Formula & System & Method & Remark & Average length of the stretching bonds [angstrom] \\
\hline
hydroxylated α-cristobalite SiO$_{2}$(101) (single silanols, 4.9 OH/nm²) & band of the Mo-Cl stretch of Cl bonded to Mo (mixed with the skeletal bend at Mo bonded to Cl and three O; one mode per cell) at the reacting site after the step O-SiMe3* + MoO2Cl2 → O-MoO2Cl* + SiMe3Cl (earlier: SiMe3(NMe2) binds at O-H and loses NMe2 as HNMe2), cell area 1.6 nm² & DFT-PBEsol & the product may have lower forms & 2.264 \\
pristine m-HfO$_{2}$(-111) surface & band of the Hf-Cl stretch of Cl bonded to Hf (one mode per cell) at the reacting site after the step MoCl5 → MoCl4* + Cl*, cell area 1.3 nm² & DFT-PBEsol & the product may have lower forms & 2.385 \\